Relaxed structures from a DFT study of interstitial Ni at the P core of the Lomer edge dislocation in GaP (F-43m)

They can include metastable forms and reference structures, such as a clean host or a free molecule. Learned potentials proposed many of the starting structures, and made any amorphous part.

The defect in the dipole's cell (Ga280NiP280, charge +1, net moment 1 μB), relaxed in r2SCAN:
561
Lattice="19.1433 -19.3605 -1.9294 19.1434 19.3605 1.9258 0 0 15.4207" pbc="T T T"
Ga 19.176 -17.295 -0.003
P 17.377 -15.855 0
P 21.189 -15.915 -0.003
Ga 19.657 -11.768 -0.002
Ga 23.494 -11.807 -0.003
Ga 15.91 -11.67 -0.002
Ga 12.146 -11.507 -0.001
P 25.49 -10.46 -0.003
P 21.594 -10.389 -0.003
P 10.206 -10.255 -0.001
P 14.077 -10.261 -0.002
P 17.819 -10.333 -0.003
Ga 8.288 -6.421 0.001
Ga 12.123 -6.419 -0.002
Ga 15.874 -6.306 -0.004
Ga 19.593 -6.223 -0.003
Ga 23.446 -6.212 -0.003
Ga 27.372 -6.129 -0.003
Ga 31.303 -6.15 -0.003
P 10.206 -5.172 -0.001
P 6.462 -5.021 0.002
P 13.95 -5.019 -0.004
P 17.658 -4.839 -0.003
P 21.465 -4.828 -0.002
P 25.345 -4.774 -0.003
P 33.345 -4.828 -0.002
P 29.334 -4.657 -0.002
Ni 32.269 -2.858 -0.006
Ga 8.986 -1.201 0.001
Ga 11.424 -1.201 -0.003
Ga 5.322 -0.787 0.001
Ga 15.095 -0.788 -0.002
Ga 1.474 -0.707 0
Ga 18.946 -0.713 -0.002
Ga 22.827 -0.67 -0.002
Ga 35.874 -0.666 -0.003
Ga 26.77 -0.577 -0.002
Ga 31.956 -0.489 -0.005
P 18.799 -18.636 1.929
Ga 17.588 -14.501 1.929
Ga 21.399 -14.549 1.925
P 23.408 -13.203 1.925
P 19.545 -13.134 1.926
P 15.837 -12.992 1.927
Ga 10.207 -8.966 1.927
Ga 14.07 -8.97 1.925
Ga 17.824 -8.994 1.925
Ga 21.599 -9 1.925
Ga 25.482 -9.028 1.925
Ga 29.341 -9.041 1.928
P 8.27 -7.708 1.928
P 12.142 -7.706 1.926
P 15.944 -7.621 1.924
P 19.689 -7.591 1.925
P 23.528 -7.615 1.925
P 27.41 -7.569 1.925
Ga 10.202 -3.898 1.927
Ga 6.566 -3.714 1.93
Ga 13.846 -3.711 1.923
Ga 17.468 -3.483 1.925
Ga 21.281 -3.453 1.925
Ga 25.206 -3.375 1.925
Ga 29.312 -3.221 1.934
P 8.457 -2.438 1.928
P 11.952 -2.439 1.926
P 4.917 -2.123 1.928
P 15.5 -2.125 1.926
P 19.282 -2.062 1.926
P 23.134 -2.032 1.926
P 35.589 -2.016 1.94
P 27.124 -1.928 1.926
P 31.47 -1.93 1.919
Ga 7.865 1.833 1.927
Ga 12.549 1.829 1.927
Ga 3.89 2.018 1.928
Ga 16.527 2.015 1.927
Ga 20.387 2.06 1.927
Ga 24.172 2.119 1.927
Ga 34.544 2.139 1.928
Ga 27.703 2.572 1.926
Ga 31.003 2.581 1.934
P 10.207 2.984 1.927
P 5.996 3.329 1.927
P 14.419 3.326 1.927
P 18.372 3.442 1.927
P 22.191 3.493 1.927
P 25.759 3.769 1.926
P 32.946 3.777 1.927
P 29.349 4.124 1.928
Ga 8.267 7.414 1.927
Ga 12.142 7.416 1.927
Ga 16.061 7.553 1.927
Ga 19.9 7.588 1.927
Ga 23.648 7.687 1.927
Ga 27.411 7.852 1.926
P 10.203 8.878 1.927
P 14.063 8.902 1.927
P 17.963 8.969 1.928
P 21.738 9.025 1.927
P 25.48 9.098 1.927
Ga 16.146 13.148 1.927
Ga 19.966 13.137 1.927
Ga 23.683 13.052 1.928
P 18.102 14.548 1.927
P 21.901 14.522 1.927
Ga 33.547 -3.369 1.973
Ga 31.306 -6.127 3.847
Ga 31.941 -0.588 3.842
P 34.057 0.789 3.845
P 30.476 1.283 3.85
Ga 19.175 -17.293 3.856
P 17.366 -15.865 3.853
P 21.188 -15.915 3.854
Ga 19.657 -11.768 3.853
Ga 23.494 -11.806 3.852
Ga 15.909 -11.669 3.854
Ga 12.146 -11.507 3.855
P 25.49 -10.46 3.853
P 21.594 -10.389 3.853
P 10.206 -10.255 3.855
P 14.077 -10.26 3.853
P 17.818 -10.333 3.853
Ga 8.287 -6.42 3.856
Ga 12.123 -6.419 3.853
Ga 15.874 -6.306 3.851
Ga 19.594 -6.223 3.852
Ga 23.448 -6.211 3.853
Ga 27.37 -6.134 3.855
P 10.205 -5.171 3.854
P 6.46 -5.021 3.857
P 13.951 -5.019 3.852
P 17.659 -4.839 3.852
P 21.467 -4.827 3.853
P 25.349 -4.773 3.852
P 33.34 -4.773 3.86
P 29.334 -4.664 3.854
Ga 8.986 -1.201 3.857
Ga 11.423 -1.201 3.853
Ga 5.321 -0.787 3.857
Ga 15.095 -0.789 3.853
Ga 1.474 -0.709 3.858
Ga 18.947 -0.713 3.854
Ga 22.828 -0.67 3.854
Ga 35.891 -0.655 3.863
Ga 26.774 -0.575 3.853
P 7.428 0.512 3.855
P 12.988 0.508 3.855
P 3.522 0.672 3.856
P 16.896 0.669 3.854
P 20.769 0.715 3.854
P 24.653 0.787 3.855
P 28.234 1.288 3.851
Ga 10.207 4.454 3.855
Ga 6.155 4.714 3.855
Ga 14.258 4.712 3.855
Ga 18.159 4.808 3.855
Ga 21.973 4.852 3.855
Ga 25.659 5.09 3.854
Ga 33.043 5.096 3.854
Ga 29.35 5.368 3.855
P 8.248 5.968 3.855
P 12.165 5.969 3.855
P 16.148 6.155 3.855
P 20.015 6.221 3.855
P 23.722 6.364 3.854
P 27.416 6.573 3.855
P 31.283 6.574 3.853
Ga 14.069 10.334 3.854
Ga 17.957 10.357 3.857
Ga 21.732 10.364 3.855
Ga 25.486 10.388 3.855
P 16.028 11.746 3.856
P 23.612 11.738 3.856
P 12.129 11.785 3.859
P 19.865 11.769 3.855
Ga 18.291 15.915 3.861
Ga 22.094 15.878 3.855
P 20.284 17.304 3.855
P 18.789 -18.643 5.781
Ga 17.584 -14.506 5.78
Ga 21.399 -14.548 5.78
P 23.408 -13.203 5.78
P 19.542 -13.137 5.78
P 15.835 -12.994 5.78
Ga 10.206 -8.965 5.782
Ga 14.071 -8.969 5.78
Ga 17.824 -8.993 5.779
Ga 21.6 -8.999 5.78
Ga 25.482 -9.029 5.781
Ga 29.348 -9.034 5.78
P 8.27 -7.707 5.783
P 12.142 -7.706 5.781
P 15.944 -7.62 5.779
P 19.69 -7.59 5.78
P 23.529 -7.614 5.78
P 27.412 -7.569 5.782
Ga 10.201 -3.897 5.782
Ga 6.563 -3.713 5.785
Ga 13.846 -3.71 5.779
Ga 17.471 -3.483 5.78
Ga 21.287 -3.453 5.78
Ga 25.221 -3.375 5.78
Ga 33.476 -3.371 5.784
Ga 29.345 -3.229 5.778
P 8.455 -2.438 5.784
P 11.952 -2.44 5.781
P 4.912 -2.124 5.783
P 15.501 -2.125 5.781
P 19.286 -2.063 5.781
P 23.143 -2.032 5.781
P 35.558 -2.029 5.78
P 27.149 -1.929 5.78
P 31.547 -1.93 5.777
Ga 7.864 1.833 5.783
Ga 12.55 1.83 5.782
Ga 3.888 2.017 5.783
Ga 16.527 2.014 5.782
Ga 20.388 2.06 5.782
Ga 24.173 2.118 5.782
Ga 34.528 2.12 5.779
Ga 27.702 2.57 5.778
Ga 31.002 2.569 5.777
P 10.207 2.984 5.782
P 5.994 3.328 5.782
P 14.419 3.326 5.783
P 18.372 3.442 5.782
P 22.192 3.493 5.782
P 25.759 3.768 5.78
P 32.943 3.771 5.779
P 29.352 4.117 5.779
Ga 8.267 7.414 5.784
Ga 12.143 7.416 5.782
Ga 16.061 7.553 5.783
Ga 19.901 7.587 5.783
Ga 23.648 7.687 5.782
Ga 27.411 7.852 5.783
P 10.203 8.877 5.785
P 14.064 8.903 5.782
P 17.963 8.968 5.784
P 21.738 9.025 5.782
P 25.479 9.098 5.783
Ga 19.962 13.137 5.783
Ga 23.68 13.052 5.783
Ga 16.107 13.152 5.781
P 18.089 14.534 5.782
P 21.897 14.521 5.782
Ga 19.175 -17.293 7.705
P 17.367 -15.865 7.707
P 21.188 -15.915 7.706
Ga 19.657 -11.768 7.706
Ga 23.494 -11.807 7.707
Ga 15.909 -11.669 7.707
Ga 12.146 -11.507 7.708
P 25.49 -10.461 7.708
P 21.594 -10.389 7.706
P 10.206 -10.255 7.709
P 14.077 -10.26 7.707
P 17.819 -10.333 7.707
Ga 8.287 -6.42 7.711
Ga 12.123 -6.418 7.708
Ga 15.875 -6.305 7.706
Ga 19.596 -6.222 7.707
Ga 23.45 -6.21 7.708
Ga 27.376 -6.129 7.708
Ga 31.319 -6.126 7.708
P 10.205 -5.171 7.71
P 6.46 -5.021 7.712
P 13.951 -5.019 7.707
P 17.66 -4.839 7.708
P 21.469 -4.827 7.708
P 25.353 -4.772 7.708
P 33.347 -4.773 7.708
P 29.347 -4.658 7.708
Ga 8.985 -1.201 7.712
Ga 11.422 -1.2 7.707
Ga 5.318 -0.787 7.711
Ga 15.096 -0.789 7.708
Ga 1.467 -0.711 7.71
Ga 18.948 -0.713 7.709
Ga 22.831 -0.67 7.708
Ga 35.871 -0.667 7.707
Ga 26.782 -0.578 7.708
Ga 31.915 -0.579 7.707
P 7.426 0.511 7.71
P 12.988 0.507 7.71
P 3.518 0.67 7.71
P 16.897 0.669 7.709
P 20.77 0.714 7.709
P 24.656 0.785 7.709
P 34.044 0.786 7.706
P 28.231 1.292 7.708
P 30.471 1.293 7.708
Ga 10.207 4.454 7.71
Ga 6.154 4.714 7.71
Ga 14.258 4.712 7.71
Ga 18.159 4.809 7.71
Ga 21.974 4.852 7.71
Ga 25.66 5.089 7.709
Ga 33.042 5.091 7.707
Ga 29.352 5.362 7.708
P 8.248 5.968 7.71
P 12.166 5.969 7.71
P 16.148 6.156 7.711
P 20.015 6.221 7.711
P 23.722 6.364 7.709
P 27.419 6.569 7.709
P 31.283 6.571 7.707
Ga 14.07 10.336 7.709
Ga 17.956 10.36 7.71
Ga 21.732 10.364 7.71
Ga 25.485 10.39 7.71
P 16.026 11.747 7.709
P 23.611 11.738 7.711
P 12.138 11.798 7.708
P 19.866 11.769 7.71
Ga 18.271 15.91 7.71
Ga 22.086 15.878 7.71
P 20.272 17.299 7.709
P 18.799 -18.636 9.632
Ga 17.588 -14.501 9.631
Ga 21.398 -14.549 9.635
P 23.408 -13.204 9.635
P 19.545 -13.134 9.633
P 15.837 -12.992 9.634
Ga 10.207 -8.966 9.637
Ga 14.07 -8.969 9.635
Ga 17.824 -8.994 9.634
Ga 21.599 -9 9.634
Ga 25.482 -9.029 9.634
Ga 29.348 -9.034 9.635
P 8.27 -7.708 9.638
P 12.142 -7.706 9.636
P 15.944 -7.621 9.634
P 19.69 -7.591 9.635
P 23.529 -7.615 9.635
P 27.412 -7.569 9.634
Ga 10.201 -3.898 9.637
Ga 6.563 -3.714 9.64
Ga 13.846 -3.71 9.633
Ga 17.471 -3.483 9.635
Ga 21.287 -3.453 9.636
Ga 25.221 -3.375 9.636
Ga 33.476 -3.37 9.631
Ga 29.345 -3.23 9.637
P 8.455 -2.438 9.638
P 11.951 -2.44 9.635
P 4.912 -2.124 9.638
P 15.501 -2.125 9.636
P 19.286 -2.063 9.636
P 23.143 -2.032 9.636
P 35.558 -2.029 9.634
P 27.149 -1.929 9.636
P 31.547 -1.931 9.638
Ga 7.864 1.832 9.637
Ga 12.55 1.829 9.637
Ga 3.888 2.017 9.636
Ga 16.527 2.014 9.637
Ga 20.388 2.06 9.636
Ga 24.173 2.118 9.636
Ga 34.528 2.12 9.633
Ga 27.702 2.57 9.638
Ga 31.002 2.569 9.639
P 10.208 2.984 9.637
P 5.994 3.328 9.636
P 14.42 3.326 9.638
P 18.372 3.442 9.637
P 22.192 3.493 9.637
P 25.759 3.768 9.637
P 32.943 3.77 9.635
P 29.353 4.117 9.637
Ga 8.268 7.416 9.637
Ga 12.144 7.417 9.637
Ga 16.061 7.554 9.638
Ga 19.9 7.589 9.638
Ga 23.648 7.687 9.637
Ga 27.411 7.852 9.635
P 10.206 8.882 9.637
P 14.064 8.905 9.638
P 17.962 8.97 9.638
P 21.738 9.024 9.638
P 25.479 9.098 9.636
Ga 19.961 13.138 9.638
Ga 23.68 13.053 9.639
Ga 16.107 13.151 9.637
P 18.088 14.534 9.637
P 21.897 14.521 9.637
Ga 19.175 -17.296 11.564
P 17.377 -15.855 11.56
P 21.189 -15.916 11.563
Ga 19.658 -11.768 11.561
Ga 23.494 -11.807 11.562
Ga 15.91 -11.67 11.562
Ga 12.146 -11.507 11.563
P 25.49 -10.46 11.562
P 21.594 -10.389 11.562
P 10.207 -10.255 11.564
P 14.077 -10.261 11.563
P 17.819 -10.333 11.562
Ga 8.288 -6.421 11.566
Ga 12.123 -6.419 11.563
Ga 15.874 -6.306 11.561
Ga 19.594 -6.223 11.562
Ga 23.447 -6.211 11.562
Ga 27.37 -6.134 11.561
Ga 31.306 -6.127 11.569
P 10.205 -5.172 11.565
P 6.46 -5.021 11.567
P 13.951 -5.019 11.562
P 17.659 -4.839 11.563
P 21.467 -4.828 11.563
P 25.348 -4.773 11.563
P 33.34 -4.773 11.556
P 29.334 -4.664 11.562
Ga 8.986 -1.201 11.566
Ga 11.423 -1.201 11.562
Ga 5.322 -0.787 11.565
Ga 15.095 -0.789 11.563
Ga 1.474 -0.709 11.563
Ga 18.947 -0.713 11.564
Ga 22.828 -0.67 11.563
Ga 35.891 -0.655 11.551
Ga 26.775 -0.575 11.563
Ga 31.942 -0.588 11.572
P 7.429 0.511 11.565
P 12.988 0.507 11.565
P 3.522 0.672 11.564
P 16.896 0.669 11.564
P 20.769 0.715 11.564
P 24.653 0.786 11.563
P 34.057 0.789 11.568
P 28.234 1.288 11.564
P 30.477 1.283 11.566
Ga 10.207 4.454 11.564
Ga 6.155 4.714 11.564
Ga 14.258 4.712 11.565
Ga 18.159 4.809 11.565
Ga 21.974 4.852 11.564
Ga 25.659 5.09 11.564
Ga 33.043 5.096 11.56
Ga 29.35 5.368 11.561
P 8.248 5.968 11.563
P 12.166 5.969 11.565
P 16.148 6.156 11.565
P 20.015 6.221 11.565
P 23.722 6.364 11.564
P 27.416 6.572 11.562
P 31.283 6.573 11.561
Ga 14.07 10.336 11.566
Ga 17.956 10.36 11.566
Ga 21.732 10.363 11.565
Ga 25.485 10.389 11.565
P 16.026 11.747 11.566
P 23.612 11.738 11.565
P 12.138 11.798 11.566
P 19.866 11.768 11.565
Ga 18.271 15.91 11.564
Ga 22.086 15.878 11.565
P 20.272 17.3 11.564
Ga 33.549 -3.37 13.443
P 18.792 -18.642 13.491
Ga 17.589 -14.5 13.49
Ga 21.4 -14.549 13.49
P 23.409 -13.203 13.49
P 19.546 -13.134 13.49
P 15.837 -12.992 13.491
Ga 10.207 -8.966 13.492
Ga 14.07 -8.97 13.49
Ga 17.824 -8.994 13.49
Ga 21.599 -9 13.49
Ga 25.482 -9.028 13.49
Ga 29.341 -9.041 13.487
P 8.27 -7.708 13.493
P 12.142 -7.707 13.491
P 15.944 -7.621 13.489
P 19.689 -7.591 13.49
P 23.528 -7.615 13.49
P 27.41 -7.568 13.49
Ga 10.202 -3.898 13.492
Ga 6.566 -3.714 13.496
Ga 13.846 -3.711 13.489
Ga 17.468 -3.484 13.49
Ga 21.281 -3.453 13.491
Ga 25.206 -3.375 13.491
Ga 29.31 -3.221 13.482
P 8.457 -2.438 13.493
P 11.952 -2.44 13.491
P 4.917 -2.123 13.493
P 15.5 -2.125 13.491
P 19.282 -2.062 13.491
P 23.134 -2.032 13.491
P 35.59 -2.016 13.474
P 27.124 -1.928 13.49
P 31.469 -1.931 13.494
Ga 7.865 1.833 13.492
Ga 12.549 1.829 13.492
Ga 3.89 2.018 13.492
Ga 16.527 2.015 13.492
Ga 20.387 2.06 13.492
Ga 24.173 2.119 13.491
Ga 34.544 2.139 13.484
Ga 27.703 2.571 13.49
Ga 31.003 2.581 13.482
P 10.208 2.984 13.492
P 5.996 3.329 13.492
P 14.419 3.326 13.493
P 18.372 3.442 13.492
P 22.191 3.493 13.492
P 25.759 3.769 13.491
P 32.946 3.777 13.487
P 29.349 4.123 13.488
Ga 8.267 7.414 13.491
Ga 12.144 7.416 13.492
Ga 16.061 7.553 13.493
Ga 19.901 7.587 13.492
Ga 23.648 7.687 13.492
Ga 27.411 7.852 13.491
P 10.203 8.877 13.49
P 14.064 8.903 13.493
P 17.963 8.968 13.492
P 21.738 9.025 13.493
P 25.48 9.098 13.492
Ga 19.962 13.137 13.492
Ga 23.681 13.052 13.493
Ga 16.106 13.152 13.493
P 18.089 14.534 13.491
P 21.898 14.521 13.492
P 7.429 0.512 15.42
P 12.987 0.508 15.42
P 3.523 0.672 15.42
P 16.896 0.669 15.42
P 20.768 0.716 15.419
P 24.651 0.788 15.419
P 34.078 0.823 15.417
P 28.23 1.29 15.418
P 30.47 1.32 15.419
Ga 10.207 4.454 15.42
Ga 6.155 4.714 15.419
Ga 14.258 4.712 15.42
Ga 18.159 4.808 15.42
Ga 21.974 4.852 15.42
Ga 25.66 5.09 15.419
Ga 33.044 5.095 15.417
Ga 29.352 5.366 15.418
P 8.248 5.968 15.419
P 12.165 5.969 15.42
P 16.148 6.155 15.421
P 20.015 6.221 15.42
P 23.722 6.364 15.42
P 27.418 6.571 15.419
P 31.284 6.573 15.417
Ga 14.069 10.334 15.421
Ga 17.957 10.357 15.419
Ga 21.732 10.364 15.421
Ga 25.485 10.389 15.42
P 16.028 11.746 15.419
P 23.612 11.738 15.421
P 12.129 11.785 15.416
P 19.865 11.769 15.42
Ga 18.291 15.915 15.412
Ga 22.094 15.878 15.419
P 20.285 17.304 15.418
